added Ti atom in a-Ni50Ta50, largest interstitial voids as initial sites, relaxed, arithmetic mean over sites by r²SCAN (remark: not checked against measurements; a learned potential made the glass) => solution energy relative to bulk Ti 0.23 eV, E_sol at the saddle point of the easiest hop, referenced to bulk Ti 1.83 eV